| formula | symmetry | case | functional | distance between the Si-Ge neighbours that the load stretches most (at 0% shear strain) [Å] | distance between the Si-Ge neighbours that the load stretches most (at 1.4% shear strain) [Å] | distance between the Si-Ge neighbours that the load stretches most (at 3.5% shear strain) [Å] | distance between the Si-Ge neighbours that the load stretches most (at 7% shear strain) [Å] | distance between the Si-Ge neighbours that the load stretches most (at 10.5% shear strain) [Å] | distance between the Si-Ge neighbours that the load stretches most (at 14% shear strain) [Å] |
|---|---|---|---|---|---|---|---|---|---|
| Si | Fd-3m, #227 | ordered alloy with Ge on 1 of 2 Si sites, neutral SiGe cell of symmetry F-43m, in shear on (111) along [11-2], other stresses relaxed | DFT-r2SCAN | 2.402 | 2.405 | 2.411 | 2.420 | 2.428 | 2.435 |